First-principles data

[r2SCAN] tetragonal Ir6RhV (P4/mmm): single-crystal elastic constant C11 = 565 GPa, single-crystal elastic constant C12 = 247 GPa, single-crystal elastic constant C13 = 237 GPa, single-crystal elastic constant C33 = 577 GPa, single-crystal elastic constant C44 = 256 GPa, single-crystal elastic constant C66 = 267 GPa